Compound & Symmetry & System & Theory & Result \\
\hline
MnTeS2 & R-3m & +2% biaxial strain in the (0001) plane, other dimensions held & GGA-PBEsol & mean nearest-neighbour distance 2.415 Å; d$_{min}$(S–first shell) 2.321 Å; largest S–ligand distance in the first coordination shell 2.321 Å \\
monoclinic LuSbO$_4$ & P2/c & at the lattice parameters of LuBiO$_4$ & GGA-PBEsol & mean nearest-neighbour distance 2.013 Å; Sb-site bond length averaged over the 4 nearest neighbours 1.960 Å \\
Ti2WSn & Cmcm & +2.25% shear strain between [010] and [001] & r²SCAN & mean nearest-neighbour distance 2.740 Å; d$_{min}$(Sn–first shell) 2.759 Å; largest Sn–ligand distance in the first coordination shell 3.156 Å \\
orthorhombic AuAsF$_4$ & Pmn2$_1$ & at the lattice parameters of AgAsF$_4$ & GGA-PBEsol & mean nearest-neighbour distance 2.009 Å; Au-site bond length averaged over the 9 nearest neighbours 2.646 Å \\